Simulation summary

1. Ta4N5 [I4/m]: r2SCAN+rVV10 on rescaled r2SCAN geometries enthalpy of formation -1.3 eV atom⁻¹